Simulation summary

| Compound | Symmetry | Theory | avg. NN distance at the Mg site (4 neighbors) [Å] |
|---|---|---|---|
| PbMg3Se2Te2 | Pm | PBE | 2.725 |
| Mg6STe5 | Cm | PBE | 2.762 |
| monoclinic Mg5ZnSSe5 | Pm | PBE | 2.571 |
| Mg3HgSe4 | Pm | PBEsol | 2.573 |
| monoclinic ordered Mg0.25Hg0.75Te | Cm | PBEsol | 2.796 |
| monoclinic Mg2Zn2SSe3 | Pm | r2SCAN | 2.509 |
| monoclinic ordered Cd0.25Mg0.75O | Pm | PBEsol | 1.991 |
| monoclinic Mg2ZnS2Se | Cm | LDA | 2.461 |
| Mg2Hg2SeTe3 | Pm | PBEsol | 2.749 |
| Mg3GeO4 | C2/m | rev-vdW-DF2 | 2.042 |
| monoclinic Mg7SeSTe5 | Cm | r2SCAN | 2.718 |
| monoclinic Mg6SeTe5 | Cm | PBEsol | 2.753 |
| monoclinic ordered MgSe0.75Te0.25 | Cm | PBEsol | 2.627 |
| MgMnTe2 | Cm | PBEsol | 2.772 |
| monoclinic Mg4TeSeS2 | Cm | r2SCAN | 2.570 |